Calculated properties

We ran HISS on Ga on Al's site next to a vacancy of Al in wurtzite AlN (P63mc) (net spin 1 μB at charge -2 and 0 μB at charge -3, in a metastable form at charge -2) (remark: this method missed its lab check) and found that its transition level above valence band (-2/-3) is 3.36 eV and its transition level below conduction band (-2/-3) is 3.26 eV.

We ran HSE06 on r²SCAN geometries on a primary In recoil in InGaAs2 (CuAu-ordered zinc blende structure, bonded to 4 As, 144-atom cell at 0 K, kicked about 3° off [001], 50° from pointing at a bonded neighbour, on a line that passes 2.0 Å from the As atom 1.7 Å ahead, one trajectory after a recoil of 18.8 eV) (remark: not checked against measurements) and found that its potential energy over the perfect crystal's (at the trajectory's highest frame) is 14.29 eV.

When cluster of 3 Au atoms on Si(111) terminated by a single H on each top Si atom (lowest form found, including any reaction with the surface) is calculated with PBEsol (remark: the same calculation in r2SCAN+rVV10 missed its lab check; it reacts with the surface, and a lower structure may well be missing), the binding energy per atom against isolated adatoms (positive if bound) is 1.01 eV.

We ran LAK on r²SCAN geometries on an O atom (bonded to 2 Ga and 1 Zn; 3.93 Å from the defect) at an O vacancy holding one H (charge +1; as H on metal; the missing O was bonded to 3 Ga; nearest metals Ga at 1.9 Å, Ga at 2.0 Å, Ga at 2.1 Å, Ga at 3.0 Å and Ga at 3.5 Å) in amorphous Ga-Zn oxide (Ga:Zn = 5:1) (remark: such values missed their lab check; a learned potential made the glass; the sign means little, as η is near 1) and found that its quadrupole coupling C_Q of ¹⁷O is -4.21 MHz.

We ran harmonic transition-state theory on RPBE//rev-vdW-DF2 on the reaction Ir(Me-amd)(CO)2* + O* → Ir(CO)2* + CH3NC(CH3)(O)NCH3* on Ir(111) precovered with 7.4 O per nm² (1.61 nm² cell, Me-amd: N,N'-dimethylacetamidinate) (remark: the barrier may be too high, as the path starts above the reactants' lowest state; a lower path may have been missed; only an estimate, as no saddle converged; may be too fast, as any rise to the separated fragments isn't counted) and found that its log10 of the forward rate constant in s⁻¹ (200 °C, per site at unit coverages) is -3.7, its log10 of the forward rate constant in s⁻¹ (300 °C, per site at unit coverages) is -0.2 and its log10 of the forward rate constant in s⁻¹ (400 °C, per site at unit coverages) is 2.2.

When an O atom (in ClOS; bonded to S, and to Zr of the surface) of reacted SOCl2 (split into ClOS (on O and Zr) and Cl (on Zr)) on bare (-111) surface of monoclinic ZrO2 (coverage 0.75 per nm²) is calculated with HSE06 ΔSCF on r²SCAN+rVV10 geometries (remark: its lab check passed, but had no case like this; other products may be lower), the core-level O 1s binding energy (from the vacuum level of the adsorbate-free surface, calibrated to one measured line) is 537.68 eV and the core-level O 1s binding-energy shift (relative to the substrate's own line) is 2.50 eV.

We ran r2SCAN on interstitial Fe in 4H-SiC (P63mc) (4H polytype, charge -2, atom: C with 4 Si at 1.78 to 1.95 Å and 1 Fe at 2.03 Å, 2.0 Å from the defect) and found that its Bader charge of C (ground state) is -2.69 e and its change in the Bader charge of C (from the perfect crystal) is 0.04 e.

We ran rev-vdW-DF2 on the reaction W(CH3)* → W* + CH3* on Si-terminated tetragonal WSi2(112) precovered with 14.5 Si per nm² (1.24 nm² cell) (remark: this method puts whole depositions too far uphill; the surface itself rearranges; an adsorbed state may be short-lived; the search may have missed a lower arrangement of the layer) and found that its reaction energy (each species adsorbed separately) is -1.06 eV.